{"formula": "reaction of [Fe(H2O)6]³⁺ with C3H3N2⁻ in water to give [Fe(C3H4N2)(OH)(H2O)4]²⁺ and H2O", "case": "ligand, in any protonation state: pyrazole", "xc": "ωB97M-V/C-PCM//B3LYP-D4 with no outer waters", "remark": "the same calculation in ωB97M-V/SMD missed its lab check", "log10 of the stability constant at 25 °C": 38.2}
{"formula": "formation of [In(C2O4)2(H2O)2]⁻ from [In(C2O4)(H2O)4]⁺ and C2O4²⁻ in aqueous solution with release of 2 H2O", "case": "ligand, in any protonation state: oxalate", "xc": "ωB97M-V/SMD//B3LYP-D4 with 12 explicit outer waters plus a DLPNO-CCSD(T) correction found without them", "remark": "the same calculation in ωB97M-V/SMD missed its lab check; the method's mean absolute error on like measurements is 2.3 log units", "log10 of the stability constant at 25 °C": 5.8}
{"formula": "reaction between neutral NH3 and the [Ag(NH3)(H2O)3]⁺ cation in water that yields [Ag(NH3)2]⁺ and releases 3 H2O", "xc": "r2SCAN-D4/SMD//B3LYP-D4 with no outer waters", "remark": "the same calculation in ωB97M-V/SMD missed its lab check; the method's mean absolute error on like measurements is 8.8 log units", "log10 of the stability constant at 25 °C": 10.1}
{"formula": "formation of [Ga(C3H2O4)2(H2O)2]⁻ from [Ga(C3H2O4)(H2O)4]⁺ and C3H2O4²⁻ in aqueous solution with release of 2 H2O", "case": "ligand, in any protonation state: malonate", "xc": "ωB97M-V/C-PCM//B3LYP-D4 with no outer waters", "remark": "the same calculation in ωB97M-V/SMD missed its lab check", "log10 of the stability constant at 25 °C": 30.5}
{"formula": "complexation equilibrium [Sn(H2O)5]²⁺ + H3SiO4⁻ ⇌ [Sn(H3SiO4)(H2O)4]⁺ + H2O in water", "case": "ligand, in any protonation state: silicate", "xc": "LC-ωPBE-D3(BJ)/SMD//B3LYP-D4 with no outer waters", "remark": "the same calculation in ωB97M-V/SMD missed its lab check; the method's mean absolute error on like measurements is 8.8 log units", "log10 of the stability constant at 25 °C": 16.6}
{"formula": "complex formation step NH3 + [Cr(NH3)3(H2O)3]³⁺ ⇌ [Cr(NH3)4(H2O)2]³⁺ + H2O in aqueous medium", "xc": "r2SCAN-D4/SMD//B3LYP-D4 with no outer waters", "remark": "the same calculation in ωB97M-V/SMD missed its lab check; the method's mean absolute error on like measurements is 8.8 log units", "log10 of the stability constant at 25 °C": 6.5}
{"formula": "the aqueous equilibrium [Ce(HO2)2(H2O)5]²⁺ + HO2⁻ ⇌ [Ce(HO2)3(H2O)4]⁺ + H2O", "case": "ligand, in any protonation state: peroxide", "xc": "PBE0-D3(BJ)/SMD//B3LYP-D4 with 12 explicit outer waters", "remark": "the same calculation in ωB97M-V/SMD missed its lab check; the method's mean absolute error on like measurements is 2.2 log units", "log10 of the stability constant at 25 °C": 7.7}
{"formula": "reaction of [Pt(H2O)4]²⁺ with NH2OH in water to give [Pt(NH2OH)(H2O)3]²⁺ and H2O", "case": "ligand, in any protonation state: hydroxylamine", "xc": "ωB97M-V/SMD//B3LYP-D4 with 12 explicit outer waters plus a DLPNO-CCSD(T) correction found without them", "remark": "the same calculation in ωB97M-V/SMD missed its lab check; the method's mean absolute error on like measurements is 2.3 log units", "log10 of the stability constant at 25 °C": 12.7}
{"formula": "the aqueous equilibrium [CrF2(H2O)4]⁺ + F⁻ ⇌ [CrF3(H2O)3] + H2O", "xc": "ωB97M-V/C-PCM//B3LYP-D4 with no outer waters", "remark": "the same calculation in ωB97M-V/SMD missed its lab check; a structure keeps a stray imaginary mode", "log10 of the stability constant at 25 °C": 18.9}
{"formula": "formation of [Co(C5H8NO2)(H2O)4]⁺ from [Co(H2O)6]²⁺ and C5H8NO2⁻ with release of 2 H2O in aqueous solution", "case": "ligand, in any protonation state: L-prolinate", "xc": "ωB97M-V/SMD//B3LYP-D4 with 12 explicit outer waters", "remark": "this method missed its lab check; the method's mean absolute error on like measurements is 1.8 log units", "log10 of the stability constant at 25 °C": 9.2, "Δ_rG° at 25 °C [kJ/mol]": -52.4}
{"formula": "the aqueous equilibrium [Pd(H2O)4]²⁺ + C3H3N2⁻ ⇌ [Pd(C3H4N2)(OH)(H2O)2]⁺ + H2O", "case": "ligand, in any protonation state: pyrazole", "xc": "r2SCAN-D4/SMD//B3LYP-D4 with 12 explicit outer waters", "remark": "the same calculation in ωB97M-V/SMD missed its lab check; the method's mean absolute error on like measurements is 1.9 log units; a structure keeps a stray imaginary mode", "log10 of the stability constant at 25 °C": 20.4}
{"formula": "complex formation step N2H4 + [Ga(H2O)6]³⁺ ⇌ [Ga(N2H5)(OH)(H2O)4]³⁺ + H2O in aqueous medium", "case": "ligand, in any protonation state: hydrazine", "xc": "ωB97M-V/SMD//B3LYP-D4 with no outer waters", "remark": "this method missed its lab check; the method's mean absolute error on like measurements is 8.1 log units", "log10 of the stability constant at 25 °C": 7.0, "Δ_rG° at 25 °C [kJ/mol]": -39.7}
{"formula": "complexation reaction [AuCl3(H2O)] + Cl⁻ ⇌ [AuCl4]⁻ + H2O in aqueous solution", "xc": "LC-ωPBE-D3(BJ)/SMD//B3LYP-D4 with no outer waters", "remark": "the same calculation in ωB97M-V/SMD missed its lab check; the method's mean absolute error on like measurements is 8.8 log units", "log10 of the stability constant at 25 °C": 16.6}
{"formula": "the aqueous equilibrium [Cu(H2O)6]²⁺ + Br⁻ ⇌ [CuBr(H2O)4]⁺ + 2 H2O", "xc": "PBE0-D3(BJ)/SMD//B3LYP-D4 with 12 explicit outer waters", "remark": "the same calculation in ωB97M-V/SMD missed its lab check; the method's mean absolute error on like measurements is 2.2 log units", "log10 of the stability constant at 25 °C": 3.6}
{"formula": "complexation equilibrium [Ce(HO2)2(H2O)5]⁺ + HO2⁻ ⇄ [Ce(HO2)3(H2O)3] + 2 H2O in water", "case": "ligand, in any protonation state: peroxide", "xc": "r2SCAN-D4/SMD//B3LYP-D4 with no outer waters", "remark": "the same calculation in ωB97M-V/SMD missed its lab check; the method's mean absolute error on like measurements is 8.8 log units; Ce's f orbital was held fixed, which can move it by several kJ/mol", "log10 of the stability constant at 25 °C": 11.7}
{"formula": "displacement of 2 H2O from [Zn(C2H8N2)(H2O)4]²⁺(aq) by C2H8N2(aq) to form [Zn(C2H8N2)2(H2O)2]²⁺(aq)", "case": "ligand, in any protonation state: ethylenediamine", "xc": "r2SCAN-D4/SMD//B3LYP-D4 with 12 explicit outer waters", "remark": "the same calculation in ωB97M-V/SMD missed its lab check; the method's mean absolute error on like measurements is 1.9 log units; a structure keeps a stray imaginary mode", "log10 of the stability constant at 25 °C": 5.9}
{"formula": "formation of [Zn(HS)(H2O)4]⁺ from [Zn(H2O)6]²⁺ and HS⁻ with release of 2 H2O in aqueous solution", "case": "ligand, in any protonation state: sulfide", "xc": "PBE0-D3(BJ)/SMD//B3LYP-D4 with 12 explicit outer waters", "remark": "the same calculation in ωB97M-V/SMD missed its lab check; the method's mean absolute error on like measurements is 2.2 log units", "log10 of the stability constant at 25 °C": 7.6}
{"formula": "replacement of H2O by F⁻ in aqueous [MoF5(H2O)]²⁻ to form [MoF6]³⁻", "xc": "PBE0-D3(BJ)/SMD//B3LYP-D4 with no outer waters", "remark": "the same calculation in ωB97M-V/SMD missed its lab check; the method's mean absolute error on like measurements is 8.8 log units", "log10 of the stability constant at 25 °C": 7.7}
{"formula": "reaction of [Ga(H2O)6]³⁺ with C3H6NO2⁻ in water to give [Ga(C3H7NO2)(OH)(H2O)4]²⁺ and H2O", "case": "ligand, in any protonation state: β-alaninate", "xc": "r2SCAN-D4/SMD//B3LYP-D4 with 12 explicit outer waters", "remark": "the same calculation in ωB97M-V/SMD missed its lab check; the method's mean absolute error on like measurements is 1.9 log units", "log10 of the stability constant at 25 °C": 7.5}
{"formula": "complexation equilibrium [Mg(H2O)6]²⁺ + C2O4²⁻ ⇌ [Mg(C2O4)(H2O)4] + 2 H2O in water", "case": "ligand, in any protonation state: oxalate", "xc": "ωB97M-V/SMD//B3LYP-D4 with 12 explicit outer waters", "remark": "this method missed its lab check; the method's mean absolute error on like measurements is 1.8 log units", "log10 of the stability constant at 25 °C": 7.5, "Δ_rG° at 25 °C [kJ/mol]": -42.6}
{"formula": "binding of Cl⁻ to [PbCl(H2O)3]⁺ in water to give [PbCl2(H2O)] and 2 H2O", "xc": "r2SCAN-D4/SMD//B3LYP-D4 with 12 explicit outer waters", "remark": "the same calculation in ωB97M-V/SMD missed its lab check; the method's mean absolute error on like measurements is 1.9 log units", "log10 of the stability constant at 25 °C": -2.4}
{"formula": "[In(H2O)6]^3+ + CO3^2- = [In(HCO3)(OH)(H2O)4]^+ + H2O (aqueous)", "case": "ligand, in any protonation state: carbonate", "xc": "ωB97M-V/C-PCM//B3LYP-D4 with no outer waters", "remark": "the same calculation in ωB97M-V/SMD missed its lab check", "log10 of the stability constant at 25 °C": 48.1}
{"formula": "the aqueous equilibrium [Ga(H2O)6]³⁺ + C4H4O6²⁻ ⇌ [Ga(C4H4O6)(H2O)4]⁺ + 2 H2O", "case": "ligand, in any protonation state: L-tartrate", "xc": "r2SCAN-D4/SMD//B3LYP-D4 with no outer waters", "remark": "the same calculation in ωB97M-V/SMD missed its lab check; the method's mean absolute error on like measurements is 8.8 log units", "log10 of the stability constant at 25 °C": 19.8}
{"formula": "aqueous-phase ligand exchange [Ni(C2O4)(H2O)4] + C2O4²⁻ → [Ni(C2O4)2(H2O)2]²⁻ + 2 H2O", "case": "ligand, in any protonation state: oxalate", "xc": "PBE0-D3(BJ)/SMD//B3LYP-D4 with 12 explicit outer waters", "remark": "the same calculation in ωB97M-V/SMD missed its lab check; the method's mean absolute error on like measurements is 2.2 log units", "log10 of the stability constant at 25 °C": 4.9}